Calculated properties

DFT (PBE) gives the scandium indium nitride ScInN₂ (space group R3̄m, #166) a mean electron mass of 0.73 electron masses.

rev-vdW-DF2 predicts that InScAsCl (space group R3m, #160) has a mean electron mass of 1.17 electron masses.

DFT (PBE) predicts that CdZnSeTe (space group Pm, #6) (-2% isotropic strain within the (001) plane) has a mean electron mass of 0.07 electron masses.

DFT (PBEsol) gives a two-dimensional (2D) nanosheet of As₂STe₂ a mean electron mass of 0.09 electron masses.

AM05 gives the cesium yttrium silver fluoride Cs₂YAgF₆ (space group Fm3̄m, #225) (+3% isotropic strain within the (110) plane) a mean electron mass of 0.58 electron masses.

RPBE predicts that the scandium titanium tantalum oxide ScTiTaO₆ (space group P4₂nm, #102) has a mean electron mass of 2.16 electron masses.

DFT-LDA predicts that cubic SrSnO3 (space group Pm-3m) (+1% uniaxial strain along [111]) has a mean electron mass of 0.17 electron masses.

DFT (PBE) gives a sheet of Sn2Ge2Se5S3 a mean electron mass of 0.38 electron masses.

DFT (PBE) predicts that GeSi₃O₈ (space group C2/m, #12) ((100) plane strained biaxially by +1%, remaining dimensions unchanged) has a mean electron mass of 0.39 electron masses.

LAK predicts that K₂IBr (space group P4/mmm, #123) has a mean electron mass of 0.36 electron masses.

DFT (PBEsol) gives the hafnium tin oxide Hf₂SnO₆ (space group P3̄m1, #164) (pressure: 2.5 GPa) a mean electron mass of 0.59 electron masses.

WC gives Ga₂PAs (space group P4̄m2, #115) a mean electron mass of 0.06 electron masses.